Computed values

formula	symmetry	case	method	average isomer shift relative to Ru metal [mm/s]
ScHf2Ru3	P4/mmm	99Ru Mössbauer spectrum	r²SCAN	-0.10
ruthenium	Fmm2	Mössbauer hyperfine parameters of 99Ru	r²SCAN	0.03
GaRu6V5	Cmmm	Mössbauer hyperfine parameters of 99Ru	r²SCAN	-0.05
Hf4Ru5Ga	P4/mmm	99Ru Mössbauer spectrum	r²SCAN	-0.21
FeRu3	Pmm2	Mössbauer hyperfine parameters of 99Ru	r²SCAN	0.05
CrRu3V4	Pmmm	Mössbauer hyperfine parameters of 99Ru	r²SCAN	0.12
La2Ru12Si7	P-6	Mössbauer hyperfine parameters of 99Ru	r²SCAN	-0.29
Ru5Ti6V	Immm	Mössbauer hyperfine parameters of 99Ru	r²SCAN	0.05
AuRu5Sc6	Immm	Mössbauer hyperfine parameters of 99Ru	r²SCAN	-0.14
CuO14P4Ru2	P-1	Mössbauer hyperfine parameters of 99Ru	r²SCAN	-0.53
GaRu5Sc4	P4/mmm	Mössbauer hyperfine parameters of 99Ru	r²SCAN	-0.23
NiRu5Sc6	Immm	Mössbauer hyperfine parameters of 99Ru	r²SCAN	-0.10
Ru2Ta	Cmmm	Mössbauer hyperfine parameters of 99Ru	r²SCAN	0.03
LaRu2Sb2	P4/nmm	Mössbauer hyperfine parameters of 99Ru	r²SCAN	-0.51
GeRuTi	Ima2	Mössbauer hyperfine parameters of 99Ru	r²SCAN	-0.31
FeGa4Ru5	P4/mmm	Mössbauer hyperfine parameters of 99Ru	r²SCAN	-0.49